Computed values

Compound	Space group	System	Theory	Remark	Result
Sc<sub>7</sub>Te	Cmcm, No. 63	P-for-Te substitution (PTe), 1 of 4 replaced	HSE06	doubtful: it includes the strain energy of another functional's geometry	substitution energy -0.5 eV
Sn2Si3C2Ge3	C2	Al substituting for Sn, 1 in 6	HSE06	doubtful: it includes the strain energy of another functional's geometry	substitution energy -0.3 eV
SrSb<sub>2</sub>	P2<sub>1</sub>/m, No. 11	Zr-for-Sr substitution (ZrSr), 1 of 8 replaced	r2SCAN	-	density of states within about 0.4 eV of the Fermi level 0.304 states/eV per atom
Mg8Bi	I4/mmm	(100) surface, 14.6 Å film	r2SCAN+SOC	-	computed band gap 0.0 eV